crystal; case; theory; remark; mean initial-state O 1s binding-energy shift (relative to the same atoms without the defect) [eV]
non-crystalline In-Zn oxide of metal composition In:Zn = 1:5; "12 O atoms (those within 4 Å of the defect) at an O vacancy holding one H (charge +1; as H on metal; the missing O was bonded to 4 Zn; nearest metals Zn at 1.9 Å, Zn at 2.0 Å, Zn at 2.1 Å, Zn at 3.1 Å and Zn at 3.1 Å)"; r2SCAN; "not checked against measurements; a learned potential made the glass; without the cell's charged background, about 0.2 eV higher per unit of positive charge"; -0.18